Calculated properties

Formula, Space group, System, Method, Remark, Result
amorphous In-Ga-O with In:Ga = 1:2, -, "O atom (bonded to 1 In and 2 Ga; 3.09 Å from the defect) at an O vacancy (charge 0; the missing O was bonded to 1 In and 2 Ga; nearest metals Ga at 1.7 Å, In at 1.8 Å, Ga at 2.4 Å, Ga at 3.4 Å and Ga at 3.4 Å)", DFT (r2SCAN), such values missed their lab check; a learned potential made the glass; it may ionize in a larger cell, C_Q(¹⁷O) -4.27 MHz; EFG asymmetry parameter η 0.52
free-standing SLG, -, "one impact of a neutral 25 eV F atom, incident along the normal, on a line that passes 1.10 Å from C at the top and 1.11 Å from C at the top, slab at 0 K, depths below the host's highest atom, negative above it", r²SCAN molecular dynamics, "one trajectory, not a mean", depth coordinate of the projectile at time 0.6 fs -2.76 Å; depth coordinate of the projectile at time 4.4 fs -2.13 Å; depth coordinate of the projectile at time 8.2 fs -1.51 Å; depth coordinate of the projectile at time 12.9 fs -0.84 Å; depth coordinate of the projectile at time 14.8 fs -0.62 Å; depth coordinate of the projectile at time 21.4 fs -0.19 Å
SnF4(001) slab, -, "reaction Sn(CH3CN)* + 4 F* → Sn vacancy + SnF4(CH3CN)(g) at a top Sn atom (originally bonded to 6 F), 1.65 nm² cell", ωB97M-V//r²SCAN+rVV10, not checked against measurements, desorption energy of the etching product 4.47 eV
monoclinic HfO2, -, "Nb_Hf-v_O, charge -3, spin 1, on the O site with 3 Hf at a mean 2.08 Å, about C1 symmetry, nucleus: Nb with 4 O at 2.10 to 2.24 Å and 1 Hf at 2.78 Å, part of the defect and with the most spin", PBEsol on HSE06 geometries, "transition-metal guests' couplings missed their lab check; the ground state is unsure; much of the isotropic part may be the PAW potential's error; the PAW potential put a test molecule's isotropic part far off; the orbital term is left out, and may be large", isotropic hyperfine parameter a(⁹³Nb) 15.2 MHz
bare Co(0001), -, "ordered monolayer of the carboxylic acid C7H5F9O2 (R-COOH → RCOO* + ½ H2, R = 1H,1H,2H,2H-perfluorohexyl)", rev-vdW-DF2, "not checked against measurements; a small difference, which magnifies errors", reaction energy per additional molecule as coverage goes from 2.72 to 3.17 nm⁻² (negative if favourable) -1.9 eV; reaction energy per additional molecule as coverage goes from 3.17 to 3.81 nm⁻² (negative if favourable) -1.3 eV
amorphous In-Ga-O with In:Ga = 3:1, -, "O atom (of a hydroxyl; neighbours Ga at 2.08 Å (which has 6 O), In at 2.14 Å (5 O), Ga at 2.16 Å (5 O); H at 0.992 Å; 0.99 Å from the defect) at interstitial H (charge +1; as a hydroxyl; nearest metals In at 2.6 Å, Ga at 2.6 Å, Ga at 2.7 Å, In at 2.9 Å and In at 2.9 Å), 1 eV broadening, energy scale calibrated to ZnO's measured peak", LAK with a full core hole on r²SCAN geometries, not checked against measurements; a learned potential made the glass, absolute height of the 1st of 2 peaks in the oxygen K-edge absorption spectrum 1.75 Mb; O K-edge XAS peak cross-section (peak 2 of 2) 0.82 Mb
ordered In0.25Al0.75P, "P-43m, cubic", "Au_In, an ordered alloy", hybrid DFT (HSE06), -, "shortest Au–P bond length, q = -2 2.44 Å; magnitude of the Au displacement from its lattice site for defect charge -2 0.01 Å"
wurtzite GaN, "P63mc, hexagonal", "F_N-Sn_Ga, in its lowest form at each charge", DFT (r2SCAN), the pair may not be bound; not checked against measurements, "lowest principal elastic dipole moment at charge +3 and EF = Ev (positive sign: defect expands the lattice) 9.7 eV; elastic dipole tensor, middle principal component, q = +3, EF at VBM, positive if the defect expands the lattice 23.7 eV; P1 in the +3 charge state for EF = Ev (elastic dipole principal values ordered P1 ≥ P2 ≥ P3, positive for dilatation of the crystal) 23.7 eV"